r2SCAN+rVV10 gives Ca-doped antipolar orthorhombic Pbca HfO2 with 3.12% Ca on the cation sites and 1.56% charge-compensating O vacancies on the O sites (+2% biaxial strain relative to the polar phase's (111) plane, lowest-energy orientation for this phase, one Hf31CaO63 SQS cell) (remark: not checked against measurements) a short lattice constant of the pseudocubic cell of 5.056 Å, a pseudocubic lattice parameter bpc, with apc ≤ bpc ≤ cpc of 5.102 Å and a largest of the three pseudocubic cell lengths of 5.276 Å. r2SCAN meta-GGA gives potassium in an interstitial position (K_i) in ordered Ge0.25Si0.75 (#115) (atomically ordered alloy) (remark: may be far off, from a poor partition) a Bader charge of the K atom in charge state +1 of 0.53 e. PBE0-D3(BJ)//ωB97X-D3(BJ) predicts that gaseous InHBr (name: bromohydridoindium) (remark: not checked against measurements) has an IP_vert of 8.25 eV, an adiabatic ionization potential of 7.28 eV, an E(neutral) − E(anion) with both at the neutral equilibrium geometry of 1.65 eV, an adiabatic electron affinity of 2.16 eV and a vertical detachment energy (VDE) of the anion of 2.44 eV. scalar-relativistic r2SCAN gives an isolated pair of neutral Na and Sr atoms (lowest electronic state found, relative to the separate atoms) (remark: not checked against measurements) an interaction energy ΔE_int at 1.1 Å of 58.78 eV, an interaction energy ΔE_int at 1.2 Å of 41.88 eV, an interaction energy ΔE_int at 1.3 Å of 29.91 eV, an interaction energy ΔE_int at 1.4 Å of 21.39 eV, an interaction energy ΔE_int at 1.5 Å of 15.33 eV and an interaction energy ΔE_int at 1.6 Å of 11.11 eV. r2SCAN meta-GGA predicts that a stack of SiO2 on 3C-SiC(001) (IF1) (remark: one small model of the interface; the same calculation in HSE06 missed its lab check) has a valence band offset (VBM of 3C-SiC less that of amorphous SiO2) of 1.73 eV and a conduction band offset (CBM of amorphous SiO2 less that of 3C-SiC) of 2.92 eV. ωB97X-D3(BJ) gives gaseous PO(OMe)2⁺ (singlet, cation of: dimethoxooxophosphorus) a Hirshfeld charge on P of 0.79 e, a net Hirshfeld charge on the single-atom oxygen ligand of the central phosphorus of -0.24 e and a partial charge on each coordinated methoxy group in the Hirshfeld scheme of 0.23 e. harmonic transition-state theory on rev-vdW-DF2 gives the reaction Ti(CH3)* + H* → Ti* + CH4* on Si-terminated C54-TiSi2(111) (remark: this method missed its lab check on barriers; the saddle is only one stage's, and another may be higher; DFT didn't follow the whole path) a 200 °C forward rate constant per site at unit coverages, log10(k/s⁻¹) of 8.0, a 300 °C forward rate constant per site at unit coverages, log10(k/s⁻¹) of 8.7, a 400 °C forward rate constant per site at unit coverages, log10(k/s⁻¹) of 9.2 and a log₁₀(k_−1/s⁻¹), reverse step, per site with θ = 1 for each reacting adsorbate, T = 300 °C of 8.0. r2SCAN meta-GGA gives interstitial La in amorphous SiO2 (q = +1, EF = Eg/2 above the VBM, average of the lowest-energy sites of all cells) (remark: not checked against measurements; a learned potential made the glass) an incorporation energy with respect to bulk La of -1.53 eV and a solution energy referenced to the isolated La atom of -5.46 eV. r2SCAN-D4//PBE0-D3(BJ) predicts that the gas-phase reaction Al(CH3CH(CH2)CH3)3 → Al(CH3CH(CH2)CH3)2 + CH3CH(CH2)CH3 (remark: not checked against measurements) has a reaction enthalpy ΔrH at T = 298 K of 301.8 kJ mol⁻¹. LDA on r2SCAN geometries predicts that the growth-type intrinsic stacking fault (I1) on (0001) in yttrium (#194) (remark: not checked against measurements) has a planar fault energy of -9.2 mJ/m². DFT (PBEsol) gives iron-doped HfO2 in the polar Pca2_1 phase, Fe on 12.5% of cation sites with compensating V_O on 3.12% of O sites (σ = 0, Hf28Fe4O62 SQS (one configuration), homogeneous P reversal through Pbcm, O anions traversing the metal planes) (remark: the same calculation in r2SCAN+rVV10 missed its lab check; includes an atom's hop to another site; real films switch at far lower fields) an intrinsic coercive field from the maximum slope of the switching path, forward of 17.0 MV/cm and a homogeneous-switching coercive field from the path's steepest slope, backward of 14.5 MV/cm. r2SCAN meta-GGA predicts that substitutional phosphorus on the oxygen site (PO) in ordered Hf0.5Zr0.5O2 (#2) (ordered alloy, Wyckoff position 2i with 1 Hf, 2 Zr and 1 O neighbors at an average distance of 2.20 Å) has a d_min(P–O), q = +5 of 1.57 Å, an off-center distance of the P dopant, charge state +5 of 1.37 Å, a d_min(P–O), q = +3 of 1.66 Å, an off-center distance of the P dopant, charge state +3 of 1.34 Å, a d_min(P–O), q = +1 of 1.77 Å and an off-center distance of the P dopant, charge state +1 of 1.33 Å. r2SCAN+rVV10 gives the reaction Ru(dmbd)(CO)3 → Ru(dmbd)(CO)2* + CO (Ru(dmbd)(CO)3 = tricarbonyl(2,3-dimethylbutadiene)ruthenium) at a full inhibitor layer of (dimethylamino)trimethylsilane (bound by SiMe3(NMe2) + H* → SiC3H9* + C2H7N; 2.8 per nm²), less one molecule per cell, on amorphous SiO2 with 4.1 OH per nm² (1.45 nm² cell) (remark: not checked against measurements; from a constrained structure, not a true saddle; one patch of a glass that a learned potential made; the constraint may raise the top; the slab has a lower form; the true top may be higher) a TS energy relative to separated reactants of 2.16 eV and a reaction barrier from the adsorbed state of 2.81 eV. HSE06 hybrid DFT gives the nitrogen-silicon pair (NO–SiHf) in monoclinic hafnium oxide (#14) (charge 0, spin 1/2, on the O site with 4 Hf at a mean 2.20 Å, about C1 symmetry, nucleus: O with 3 Hf at 2.06 to 2.15 Å, 2.39 Å from the atom with the most spin) (remark: this charge is never the stable one) an isotropic ¹⁷O HFCC of -51.2 MHz, an anisotropic ¹⁷O hyperfine coupling constant b (A∥ = a + 2b) of -25.0 MHz, an electric quadrupole interaction constant eQV_zz/h of O-17 of -1.28 MHz, an electric field gradient asymmetry parameter of 0.83, a spin density integrated over the atom's Voronoi cell of 0.147 electrons and a l = 0 projected spin population in the atom's PAW sphere of 0.007 electrons. r2SCAN+rVV10 on rev-vdW-DF2 geometries predicts that an ordered monolayer of the thiol C12H23F3S (R-SH → RS* + ½ H2, R = 12,12,12-trifluorododecyl) on clean Cu(111) (packing density 4.55 molecules/nm², 1 per supercell) (remark: not checked against measurements) has a work function Φ of the uncoated substrate of 4.96 eV. RPBE + defect scattering theory predicts that an aluminum monovacancy (VAl) in Au-Al compound AuAl (#11) (the 2e Al site whose nearest neighbor is Au at 2.61 Å, cell with β = 92°) (remark: not checked against measurements) has a Tr(Δρ0)/(3c) (c → 0) of 12.2 μΩ cm per at.%. PBEsol (partly with r2SCAN force constants) + T-matrix and Boltzmann transport gives zinc in an interstitial position (Zn_i) in wurtzite gallium nitride (#186) (charge state +2, free-carrier scattering neglected, defect concentration 1 × 10²⁰ cm⁻³, T = 300 K, RTA) (remark: the same calculation in r2SCAN missed its lab check on dopants that give free carriers; the defect's scattering is probably a little low) a frequency below which phonons contribute 50% of κL of 1.7 THz and a MFP at the 50% point of the phonon thermal conductivity accumulation function of 1100 nm. r2SCAN meta-GGA gives (O2)_i in amorphous In–Ga–Zn–O (In:Ga:Zn = 2:1:2) (charge 0, as a triplet O2 molecule, with O bonded to In at 2.57 Å, and O bonded to no metal) (remark: a learned potential made the glass) a length of the O-O bond of 1.219 Å, a largest harmonic vibrational wavenumber with only the defect atoms free to move of 1461 cm⁻¹ and a mean atoms-in-molecules (AIM) charge of that oxygen of -0.11 e. PBE0-D3(BJ) on r2SCAN+rVV10 geometries predicts that the reaction P-O + H2 → P-H + H-O of one molecule with one P-O bond in phosphosilicate glass with one P to eight Si (modelled as Si32P4O74) (at one 1.58 Å bond picked for a low product, with the attacked P bonded to 4 O, and the leaving O to 1 P and 1 Si at an angle of 147° to the bond) (remark: barely checked against measurements; the glass is a bond-switching model; probably about 0.2 eV too low, to judge by coupled cluster on molecules; the highest of 2 saddles; the H passes by way of another atom; a higher saddle may lie on the way) has an E(TS) − E(free molecule) − E(empty glass) of 2.08 eV and an activation energy Ea from the lowest-energy pre-reaction state at the bond of 2.14 eV. LAK with a full core hole on r2SCAN geometries gives an O atom (neighbours In at 2.13 Å (which has 5 O), In at 2.15 Å (6 O), In at 2.51 Å (6 O), In at 2.54 Å (6 O); 1.97 Å from the defect) at an O vacancy (charge +2; the missing O was bonded to 4 In; nearest metals In at 2.0 Å, In at 2.4 Å, In at 2.5 Å, In at 2.7 Å and In at 3.2 Å) in amorphous form of In2O3 (broadening width 1 eV, energies corrected to reproduce the experimental peak in ZnO) (remark: not checked against measurements; a learned potential made the glass; includes a lasting rearrangement of the glass) a cross section at the 1st of 3 maxima in the O K-edge NEXAFS spectrum of 1.34 Mb, an oxygen K-edge photoabsorption cross section at peak 2 of 3 of 0.64 Mb and an O K-edge NEXAFS cross section at the 3rd of 3 maxima of 0.46 Mb. HSE06 on r2SCAN geometries gives the recoil ejection of NH2 from the surface of amorphous Si2N2O with 1.7 NH2, 3.4 OH and 3.4 NH per nm² (kick along the outward normal to the group NH2 as a whole, which has 1 N-Si bond to the surface and whose N lies 0.66 Å below the highest atom, 1.18 nm² cell at 0 K) (remark: not checked against measurements; a learned potential made the glass) an energy cost of removing a neutral NH2 group with both fragment and surface held rigid of 5.04 eV. ωB97M-V//ωB97X-D3(BJ) gives the unimolecular decomposition TiClI⁻ → I + TiCl⁻ in vacuum (remark: not checked against measurements; a ground state's spin is unsure) an E_diss at 0 K of 3.81 eV. rev-vdW-DF2 predicts that 2V_Se (adjacent, same sublayer) in free-standing monolayer 1T-PtSe2 (remark: depends on the cell's size; not checked against measurements) has an E_bind for neutral pair from neutral constituents (isolated defects minus complex) of -0.07 eV. HSE06 on r2SCAN geometries predicts that an O atom (bonded to 1 In and 2 Ga; 3.19 Å from the defect) at interstitial H (charge -1; as a hydroxyl; nearest metals Ga at 2.4 Å, Zn at 2.7 Å, Ga at 2.9 Å, In at 3.1 Å and In at 3.2 Å) in amorphous InGaZnO_x (In/Ga/Zn molar ratio 1/3/2) (remark: such values missed their lab check; a learned potential made the glass; metals trap two of the electrons, and in HSE06 such forms are almost never as stable as charge +1; includes a lasting rearrangement of the glass) has a ¹⁷O quadrupolar coupling constant C_Q of 2.81 MHz. RPBE//r2SCAN+rVV10 predicts that an inhibitor layer of imidazole (bound by imidazole → C3H3N2* + ½ H2) on clean W(110) (in-plane cell area 1.48 nm²) (remark: r2SCAN+rVV10 missed its lab check on layers' densities and losses) has an areal density at saturation (limit: no sites left, or further molecules bound more than 2.0 eV less strongly than the first) of 5.4 molecules per nm². r2SCAN-D4/SMD//B3LYP-D4 predicts that the solution reaction HCl + Nb(O)(OH)2(NHNb(O)(OH)2) → Nb(O)(OH)2(NH2) + Nb(O)Cl(OH)2 (solvent: water) (1 M undissociated species in pure water, implicit solvent only) (remark: checked against only a few measurements) has a reaction free energy at 25 °C of -89.8 kJ mol⁻¹. binary-encounter-Bethe (BEB) theory on Hartree-Fock orbitals with an ωB97M-V threshold gives gaseous HfCl2(NMe2) (name: dichloro(dimethylamido)hafnium) (remark: not checked against measurements; Hartree-Fock's electronic state may differ from DFT's) a maximum total ionisation cross section by electron impact of 17.8 Å² and an electron energy E_max at peak ionization cross section of 72 eV. HSE06 hybrid DFT predicts that substitutional iron on the titanium site (FeTi) in anatase (titanium dioxide) (charge -2, spin 2, about D2d symmetry, nucleus: Fe with 6 O at 2.04 to 2.11 Å, part of the defect and with the most spin) has a spin density integrated over the atom's Voronoi cell of 3.747 electrons, a l = 0 projected spin population in the atom's PAW sphere of 0.013 electrons, a PAW-sphere p spin population of the atom of 0.018 electrons and an integrated d spin density inside the atomic PAW sphere of 3.688 electrons. BEEF-vdW on rescaled rev-vdW-DF2 geometries gives phosphorus incorporated substitutionally at one site in the highest atomic plane of the stepped molybdenum (321) surface (remark: the same calculation in rev-vdW-DF2 missed its lab check on pure metals) a substitutional impurity formation energy (μ_P set by gaseous PH3 minus 3/2 H2, μ_Mo by bulk solid Mo) of -2.66 eV and a seg. energy (ref. like site at depth 4.0 Å, negative favors this site) of -2.72 eV. TASK gives V_O defect in the interface region of a-Al2O3 on a-InGaZn4O7 (0.1 Å into the a-Al2O3 from interface 1) (remark: one site in one model; shallow levels aren't counted; a nearby site is lower; a lower state of another sort isn't counted; a lower structure may be missing) a stable charge state q at EF = EV (amorphous InGaZn4O7) of 2 e and a stable charge state with the Fermi level at the conduction band minimum of a-InGaZn4O7 of 0.00 e. r2SCAN+rVV10 predicts that Hf(OMe)4 adsorbed on diamond(100)-(2×1), with one H on each dimer atom (coverage 0.99 per nm², intact) has a shortest adsorbate-surface Hf(ads)···H(surf) contact (non-bonded) of 3.02 Å and a largest-magnitude change in Hf-O bond length on adsorption (signed) of 0.015 Å. HSE06 hybrid DFT gives Hf on Si's site in diamond cubic Si (Fd-3m) (in its lowest form at each charge) a change in defect formation energy at -1.5% volumetric strain under hydrostatic deformation, charge state 0 of 141 meV, a change in defect formation energy at +1.5% volumetric strain under hydrostatic deformation, charge state 0 of -139 meV, a change in defect formation energy at -2% biaxial strain in the (001) plane for charge state 0 of 202 meV, a change in defect formation energy at +2% biaxial strain in the (001) plane for charge state 0 of -257 meV, a change in defect formation energy at -1% strain under uniaxial stress along [110], charge state 0 of 48 meV and a change in defect formation energy at +1% strain under uniaxial stress along [110], charge state 0 of -61 meV.